Crystal	System	Functional	Remark	Result
H-containing amorphous SiBCN (8 at.% H, simulated as Si28B24N54C8H10)	one CO2 molecule, at the bottleneck of one simulation cell, in a ring of 5 Si, 4 B, 1 C and 8 N atoms, centered 1.32 Å from the nearest atom of the unperturbed glass, shortest contact O–H 2.04 Å	r2SCAN on r2SCAN+rVV10 geometries	not checked against measurements; the glass is a bond-switching model; for the intact gas, which may also react with the glass	barrier to permeation (highest point of the easiest path through the glass, relative to the free gas) 1.10 eV; barrier to diffusion (highest point of the easiest path through the glass, relative to the lowest site) 1.30 eV
reaction W(Cp)* → W* + (Cp)* on W(110)	-	harmonic transition-state theory on r2SCAN+rVV10//rev-vdW-DF2	the same calculation in rev-vdW-DF2 missed its lab check on barriers; no saddle, and the path may rise further	log10 of the forward rate constant in s⁻¹ (200 °C) 11.2; log10 of the forward rate constant in s⁻¹ (300 °C) 11.2; log10 of the forward rate constant in s⁻¹ (400 °C) 11.2; log10 of the backward rate constant in s⁻¹ (300 °C, per site at unit coverages) 10.7